Q: What does rVV10 give for substitutional Ir on the As site (3-fold site) in As2Se3 (space group C2/m, #12) (1 in 12)?
A: The energy of substitution is 0.65 eV.

Q: What does hybrid DFT (HSE06) give for substitutional Bi on the Sn site (6-fold site) in CuMn2Sn2 (space group P2/c, #13) (1 in 12) (remark: doubtful: it includes the strain energy of another functional's geometry)?
A: The energy of substitution is 0.16 eV.